First-principles data

r²SCAN run on Ni2HfTiO6 (R3), -0.8% biaxial strain in the (0001) plane finished: largest spin moment on one atom = 1.660 μB
PBE+U run on RbKFeO2 (P212121) finished: largest spin moment on one atom = 3.670 μB
GGA-PBE run on nickel manganese tin oxide NiMn₂SnO₆ (R3, rhombohedral), (0001) biaxial strain, ε∥ = +3%, ε⊥ = 0 finished: largest spin moment on one atom = 4.043 μB, mean in-plane stress, positive in tension = 10.76 GPa
PBE+U run on RbMnTa2O7 (Pmc21) finished: largest spin moment on one atom = 4.080 μB
LDA run on BrMnN (P6̄m2, hexagonal), P = 3 GPa (remark: not the ground state) finished: largest spin moment on one atom = 4.649 μB
GGA-PBEsol run on ilmenite-type MnSnO3 (R-3) finished: largest spin moment on one atom = 4.324 μB
PBE+U run on GdRhIn₄ intermetallic (Pmma, orthorhombic) finished: largest spin moment on one atom = 6.970 μB
LDA run on CdMnSe2 (Pm), +2% biaxial strain in the (100) plane finished: largest spin moment on one atom = 4.519 μB, energy relative to the unstrained cell = 5.459 meV/atom, mean in-plane stress, positive in tension = 1.748 GPa
PBE+U run on rubidium cobalt indium fluoride RbCoInF₆ (Imma, orthorhombic) finished: largest spin moment on one atom = 2.790 μB
r²SCAN run on cesium gold manganese fluoride Cs₂AuMnF₆ (Fm3̄m, cubic) finished: largest spin moment on one atom = 4.140 μB
GGA-PBE run on iron palladium copper carbide Fe₂Pd₃CuC (Fd3̄m, cubic) finished: largest spin moment on one atom = 2.790 μB
r²SCAN run on Cu2NiAs2O7 (C2/c) finished: largest spin moment on one atom = 1.630 μB